DFT results

crystal & space group & method & remark & energy relative to the composition-weighted average of PdCu$_4$In and NiCu$_4$In in their P6/mmm forms [meV atom⁻¹] \\
\hline
In$_2$Cu$_8$PdNi & Immm & HSE06 & doubtful: the cell and its end members may not have kept one structure & 1.165 \\